Calculated properties

ruthenium aluminide (RuAl) [Pm-3m], [001]-oriented step edge on the (110) face, unreconstructed, one layer high, from the vicinal (210) surface with terraces 6.3 Å wide, second lowest-energy edge termination in PBEsol at midway chemical potentials, whose least coordinated atom is Ru with 8 neighbours, with 0.5 fewer Al atoms per period than the crystal and its terraces would have
functional: RPBE on rescaled PBEsol geometries
remark: such dipoles came out smaller than the few measured ones
step dipole moment per period (positive if it lowers the work function): 0.166 D

WSi2, step along [1-10] on the (110) surface, C11b structure, unreconstructed, one layer high, from the vicinal (1 1 -1) surface with terraces 7.8 Å wide, third lowest-energy edge termination in PBEsol at midway chemical potentials, whose least coordinated atom is W with 5 neighbours, with 1 fewer Si atom per period than the crystal and its terraces would have
functional: LDA on rescaled PBEsol geometries
remark: such dipoles came out smaller than the few measured ones
step dipole moment per period (positive if it lowers the work function): 0.365 D

lead (Pb) [Fm-3m], [011]-oriented step edge on the (100) face, unreconstructed, one layer high, from the vicinal (9 -1 1) surface with terraces 15.7 Å wide
functional: RPBE on rescaled PBEsol geometries
remark: rough, as it depends on the slab's thickness; such dipoles came out smaller than the few measured ones
step dipole moment per period (positive if it lowers the work function): 0.038 D

NiAl [Pm-3m], step along [011] on the Al-ended (100) surface, unreconstructed, one layer high, from the vicinal (6 -1 1) surface with terraces 12.2 Å wide, second lowest-energy edge termination in PBEsol at midway chemical potentials, whose least coordinated atom is Al with 6 neighbours, stoichiometric
functional: DFT (PBEsol)
remark: such dipoles came out smaller than the few measured ones
step dipole moment per period (positive if it lowers the work function): 0.067 D

tungsten (W) [Im-3m], [001]-oriented step edge on the (110) face, unreconstructed, one layer high, from the vicinal (320) surface with terraces 11.2 Å wide
functional: LDA on rescaled PBEsol geometries
remark: such dipoles came out smaller than the few measured ones
step dipole moment per period (positive if it lowers the work function): 0.272 D

titanium nitride (TiN) [Fm-3m], A step, running along a close-packed direction and exposing a square microfacet, on N-terminated (111) terraces, unreconstructed, one layer high, from the vicinal (223) surface with terraces 12.0 Å wide, lowest-energy edge termination in PBEsol at midway chemical potentials, whose least coordinated atom is N with 3 neighbours, with 0.33 fewer N atoms per period than the crystal and its terraces would have
functional: RPBE on rescaled PBEsol geometries
remark: such dipoles came out smaller than the few measured ones
step dipole moment per period (positive if it lowers the work function): 1.023 D

molybdenum (Mo) [Im-3m], [1-11]-oriented step edge on the (110) face, unreconstructed, one layer high, from the vicinal (5 4 -1) surface with terraces 11.5 Å wide
functional: RPBE on rescaled PBEsol geometries
remark: such dipoles came out smaller than the few measured ones
step dipole moment per period (positive if it lowers the work function): 0.150 D

cobalt disilicide (CoSi2), B step edge (close-packed, triangular microfacet) on the (111) face, fluorite structure, unreconstructed, terrace ending in a whole Si-Co-Si layer, one layer high, from the vicinal (331) surface with terraces 7.6 Å wide, third lowest-energy edge termination in PBEsol at midway chemical potentials, whose least coordinated atom is Co with 4 neighbours, with 1 fewer Si atom per period than the crystal and its terraces would have
functional: DFT (PBEsol)
remark: such dipoles came out smaller than the few measured ones
step dipole moment per period (positive if it lowers the work function): 0.398 D

NiSi2, B step (close-packed, with a triangular microfacet) on the (111) surface, fluorite structure, unreconstructed, terrace ending in a whole Si-Ni-Si layer, one layer high, from the vicinal (331) surface with terraces 7.7 Å wide, second lowest-energy edge termination in PBEsol at midway chemical potentials, whose least coordinated atom is Ni with 4 neighbours, with 1 fewer Si atom per period than the crystal and its terraces would have
functional: DFT (PBEsol)
remark: such dipoles came out smaller than the few measured ones
step dipole moment per period (positive if it lowers the work function): -0.128 D

titanium (Ti) [P63/mmc], close-packed ledges of alternating A and B character on the (0001) surface plane, unreconstructed, one layer high, from the vicinal (01-16) surface with terraces 7.5 Å wide, mean of two alternating steps
functional: RPBE on rescaled PBEsol geometries
remark: such dipoles came out smaller than the few measured ones
step dipole moment per period (positive if it lowers the work function): 0.354 D

aluminum (Al) [Fm-3m], B step edge (close-packed, triangular microfacet) on the (111) face, unreconstructed, one layer high, from the vicinal (331) surface with terraces 5.7 Å wide
functional: RPBE on rescaled PBEsol geometries
remark: rough, as it depends on the slab's thickness; such dipoles came out smaller than the few measured ones
step dipole moment per period (positive if it lowers the work function): 0.005 D

ruthenium (Ru) [P63/mmc], step running along [-12-10] that results from misorientation towards (0001) on the (10-11) surface, unreconstructed, terrace ending in a close pair of planes, one layer high, from the vicinal (10-12) surface with terraces 6.0 Å wide, second lowest-energy edge termination in PBEsol, whose least coordinated atom is Ru with 7 neighbours
functional: r²SCAN+rVV10 on rescaled PBEsol geometries
remark: run without spin, though a magnetic state lies lower; such dipoles came out smaller than the few measured ones
step dipole moment per period (positive if it lowers the work function): 0.208 D

copper (Cu) [Fm-3m], [1-12]-oriented step edge on the (110) face, unreconstructed, one layer high, from the vicinal (13 11 -1) surface with terraces 12.4 Å wide
functional: RPBE on rescaled PBEsol geometries
remark: rough, as it depends on the slab's thickness; such dipoles came out smaller than the few measured ones
step dipole moment per period (positive if it lowers the work function): 0.027 D

molybdenum disilicide (MoSi2), [1-10]-oriented step edge on the (110) face, C11b structure, unreconstructed, one layer high, from the vicinal (1 1 -1) surface with terraces 7.8 Å wide, second lowest-energy edge termination in PBEsol at midway chemical potentials, whose least coordinated atom is Si with 5 neighbours, stoichiometric
functional: LDA on rescaled PBEsol geometries
remark: such dipoles came out smaller than the few measured ones
step dipole moment per period (positive if it lowers the work function): -0.248 D

iridium (Ir) [Fm-3m], A-type step on the (111) surface, unreconstructed, one layer high, from the vicinal (223) surface with terraces 11.0 Å wide
functional: LDA on rescaled PBEsol geometries
remark: such dipoles came out smaller than the few measured ones
step dipole moment per period (positive if it lowers the work function): 0.127 D

Al3Sc, A step (close-packed, with a square microfacet) on the (111) surface, L12 structure, unreconstructed, one layer high, from the vicinal (223) surface with terraces 11.6 Å wide, second lowest-energy edge termination in PBEsol at midway chemical potentials, whose least coordinated atom is Al with 7 neighbours, with 0.33 fewer Sc atoms per period than the crystal and its terraces would have
functional: DFT (PBEsol)
remark: such dipoles came out smaller than the few measured ones
step dipole moment per period (positive if it lowers the work function): 0.315 D

tantalum (Ta) [Im-3m], [001]-oriented step edge on the (110) face, unreconstructed, one layer high, from the vicinal (210) surface with terraces 7.0 Å wide
functional: DFT (PBEsol)
remark: such dipoles came out smaller than the few measured ones
step dipole moment per period (positive if it lowers the work function): 0.431 D